{"formula": "tetragonal KLaSn2O6", "sg": "#123", "xc": "MACE-MPA-0 (machine-learned potential)", "formation energy from the elements [eV per atom]": -2.27}
{"formula": "Hf2VSnSe8", "sg": "P-3m1", "xc": "LDA", "remark": "doubtful: it includes the strain energy of another functional's geometry", "formation energy from the elements [eV per atom]": -0.87}
{"formula": "Sr2HfZrO6", "sg": "P4/mmm", "xc": "SevenNet-l3i5 (machine-learned potential)", "formation energy from the elements [eV per atom]": -3.28}
{"formula": "trigonal SrSn2Si2", "sg": "#164", "xc": "PBEsol", "formation energy from the elements [eV per atom]": -0.16}